First-principles data

## [AuCl(H2O)3]²⁺ complex in water, four-coordinate square planar, total spin 0
ωB97M-V/SMD//B3LYP-D4 with no outer waters results
IAO net charge q(Au): 1.47 e
IAO-derived charge of ligand Cl: -0.36 e
mean IAO charge of the aqua ligands: 0.30 e
net atomic charge of the most positive H from IAO population analysis: 0.481 e

## [Au(NH3)3(OH)]²⁺ complex in water, four-coordinate square planar, total spin 0
ωB97M-V/SMD//B3LYP-D4 with no outer waters results
IAO net charge q(Au): 1.41 e
average IAO charge per NH3 ligand: 0.37 e
hydroxide ligand IAO charge: -0.51 e
net atomic charge of the most positive H from IAO population analysis: 0.403 e

## monocation [Au(C2H9N2)(OH)]⁺ in water solution, linear, singlet, ligand bound by 1 amine N, protonated at amine N; ligand, in any protonation state: ethylenediamine
ωB97M-V/SMD//B3LYP-D4 with no outer waters results
IAO net charge q(Au): 0.46 e
intrinsic atomic orbital charge on the ethylenediamine ligand: 1.23 e
hydroxide ligand IAO charge: -0.69 e
net atomic charge of the most positive H from IAO population analysis: 0.395 e